[transition-state theory on PBEsol] Ru/Rh(2 ML)/Cu(111) (single adatom, pseudomorphic film) (remark: not checked against measurements; a lower site may have been missed; the adatom is metastable, as it's lower once it enters or rearranges the surface; the adatom is partly embedded, or the surface buckles under it; probably depends on the cell's size; functionals disagree on its spin; the added element's arrangement is assumed; the prefactor is assumed, and may be tenfold off): exchange rate per path with a surface atom at 25 °C = 0.12 s⁻¹, exchange rate per path with a surface atom at 100 °C = 87 s⁻¹, exchange rate per path with a surface atom at 250 °C = 170000 s⁻¹, exchange rate per path with a surface atom at 400 °C = 1.2e+07 s⁻¹